{"compound": "Sc5Se4", "space_group": "I4/m, No. 87", "method": "r2SCAN", "incompressibility [GPa]": 63}
{"compound": "La6Fe11Al3", "space_group": "I4cm, No. 108", "method": "r2SCAN", "incompressibility [GPa]": 60}
{"compound": "nickel metavanadate", "space_group": "C2/c, No. 15", "method": "r2SCAN+U", "incompressibility [GPa]": 71}
{"compound": "Ti5TaN6", "space_group": "C2/m, No. 12", "method": "r2SCAN", "incompressibility [GPa]": 303}
{"compound": "P8Te3", "space_group": "R-3m", "method": "r2SCAN+D4", "incompressibility [GPa]": 32}
{"compound": "IST", "space_group": "P-3m1, No. 164", "method": "r2SCAN+rVV10", "incompressibility [GPa]": 53}
{"compound": "Fe3Pt", "space_group": "Fm-3m, No. 225", "method": "r2SCAN", "incompressibility [GPa]": 199}
{"compound": "NaErTe2", "space_group": "R-3m", "method": "r2SCAN+rVV10", "incompressibility [GPa]": 35}
{"compound": "ThCu4Al8", "space_group": "I4/mmm, No. 139", "method": "r2SCAN", "incompressibility [GPa]": 115}
{"compound": "TlTmTe2", "space_group": "R-3m, No. 166", "method": "r2SCAN", "incompressibility [GPa]": 35}
{"compound": "BaPtSi", "space_group": "P213, No. 198", "method": "r2SCAN", "incompressibility [GPa]": 81}
{"compound": "Cs3Tl7Bi4", "space_group": "Immm, No. 71", "method": "r2SCAN+rVV10", "incompressibility [GPa]": 24}
{"compound": "Ti6VO12", "space_group": "P1, No. 1", "method": "r2SCAN+U", "incompressibility [GPa]": 205}
{"compound": "La2In", "space_group": "P63/mmc, No. 194", "method": "PBEsol", "incompressibility [GPa]": 45}
{"compound": "Cu2BeSiTe4", "space_group": "I-42m, No. 121", "method": "r2SCAN", "incompressibility [GPa]": 59}
{"compound": "lanthanum fluoride sulfide", "space_group": "P4/nmm, No. 129", "method": "r2SCAN+rVV10", "incompressibility [GPa]": 102}